Within r²SCAN, BaCdLa₂O₅ (#140) is found to have a field gradient Vzz (Ba) of -7.23 ×10²¹ V/m², a field gradient's asymmetry (Ba) of 0.00, a quadrupole coupling size (Ba) of 41.3 MHz, a highest NQR line (Ba) of 20.6 MHz, a field gradient Vzz (La) of -5.78 ×10²¹ V/m² and a field gradient's asymmetry (La) of 0.84.

Within r²SCAN, Na₃O₄RbSn (#88) is found to have an electron effective mass of 0.43 electron masses.

NdS₃Tm (#11) was studied in HSE (remark: 4f levels left out), where its computed least direct gap equals 1.39 eV.

Within r²SCAN, Ca3Al2Sn4 (C2/m) is found to have a mean Bader charge (Ca) of 1.38 e, a mean Bader charge (Al) of 0.97 e and a mean Bader charge (Sn) of -1.52 e.

Br₃FeNa (#40) was studied in r2SCAN+U+rVV10, where its formation energy equals -1.15 eV per atom.

Within r²SCAN, InOSc₂ (#63) is found to have a shear modulus of 45.5 GPa, a Young's modulus of 118 GPa, a Poisson ratio of 0.30, a density of 5.24 g/cm³, a hydrostatic bulk modulus of 97.5 GPa and a universal anisotropy index of 3.5.

Within r²SCAN, F₆HgMgSr (#163) is found to have an energy above hull of 61 meV/atom, a cohesive energy of 4.20 eV/atom, a density of 5.10 g/cm³ and a formation energy with spin-orbit coupling of -3.162 eV/atom.

Within r²SCAN, Au₃Y (#194) is found to have a computed band gap of 0.00 eV.

PbGa2Br8 (C2/m) was studied in r2SCAN+rVV10, where its electron density of states mass equals 1.5 m_e, its effective density of conduction states at 300 K equals 4.7e+19 per cm³, its distance to the next conduction band equals 0.34 eV, its hole mass equals 3.5 m_e, its hole density of states mass equals 7.7 m_e and its effective density of valence states at 300 K equals 5.4e+20 per cm³.

K₃LiO₆Pb₂ (#12) was studied in r²SCAN, where its field gradient Vzz (Li) equals 0.072 ×10²¹ V/m², its field gradient's asymmetry (Li) equals 0.60, its quadrupole coupling size (Li) equals 0.070 MHz, its highest NQR line (Li) equals 0.037 MHz, its field gradient Vzz (Pb) equals 9.85 ×10²¹ V/m² and its field gradient's asymmetry (Pb) equals 0.12.

C₂₂H₈F₈ (#2) was studied in r2SCAN+rVV10, where its formation energy equals -0.32 eV per atom.

Within r²SCAN, CuRhYb (#74) is found to have a plasma frequency of 2.93 eV, a rms Fermi velocity of 1.74 ×10⁵ m/s, a resistivity times mean free path of 12.8 ×10⁻¹⁶ Ω m², a lowest plasma frequency of 2.56 eV, a highest plasma frequency of 3.52 eV and a resistivity times mean free path along best axis of 10.5 ×10⁻¹⁶ Ω m².

AlFe₂Mn (#71) was studied in r²SCAN, where its magnetic moment equals 0.00 μB per atom. Measurements on AlFe2Mn (L21) find a saturation moment per atom of 0.395 μB (spontaneous magnetisation at 4.2 or 5 K).

Within r²SCAN, Ge₅La₅Ni₂ (#12) is found to have an interband ε2 (3 eV) of 13 and an interband ε2 (5 eV) of 8.3.

Al₄CoNiY₂ (#38) was studied in r²SCAN, where its volume equals 17.7 Å³ per atom.

Within r²SCAN, AlCCrY₂ (#123) is found to have a colour CIELAB (L*) of 76, a colour CIELAB (a*) of -1, a colour CIELAB (b*) of 6 and a colour CIELAB (C*) of 6.

Ag₂Al₇Mg₃ (#166) was studied in r²SCAN, where its resistivity times mean free path along worst axis equals 28.0 ×10⁻¹⁶ Ω m².

Y4SbS2 (Cmcm) was studied in r²SCAN, where its quadrupole coupling size (S) equals 2.69 MHz and its highest NQR line (S) equals 1.50 MHz.

Within r²SCAN, Pb₃Sc₅ (#193) is found to have a permittivity at 633 nm (ε1) of 2.6 and a permittivity at 633 nm (ε2) of 21.

Within r²SCAN, In₄Sn₅ (#12) is found to have a states at the Fermi level of 0.41 per eV per atom.

La₂Ru (#62) was studied in r²SCAN, where its reflectance (450 nm) equals 55 %, its reflectance (550 nm) equals 51 %, its reflectance (633 nm) equals 49 % and its reflectance (650 nm) equals 49 %.

Hf₃N₈NbSc₄ (#166) was studied in r²SCAN, where its unscreened plasma energy of free electrons equals 5.33 eV, its least unscreened plasma energy over polarisations equals 5.04 eV, its lowest plasmon equals 2.59 eV, its width of clear window above plasmon equals 0.00 eV, its plasmonic quality −ε1/ε2 at 633 nm equals 3.0 and its sunlight absorbed by an opaque piece equals 31 %.

Within r²SCAN, Cu₂Ga₂La₂Y (#166) is found to have a formation energy of -0.46 eV per atom.

Li₆N₄W (#137) was studied in r2SCAN shifted to the HSE06 gap, where its refractive index at long wavelengths equals 2.19, its electronic permittivity equals 4.78, its refractive index at 589 nm equals 2.26, its birefringence at long wavelengths equals 0.137, its birefringence at 589 nm equals 0.154 and its Abbe number equals 22.